Calculated properties

Within r²SCAN, LaNb(PO4)2(SO4) (space group Cc) is found to have a K/G of 2.44, a v_l of 5.49 km s⁻¹, a transverse speed of sound of 2.82 km s⁻¹, an average sound velocity of 3.16 km s⁻¹, a Debye temperature (Θ_D) of 375 K and a minimum lattice thermal conductivity κ_min of 0.98 W/m·K.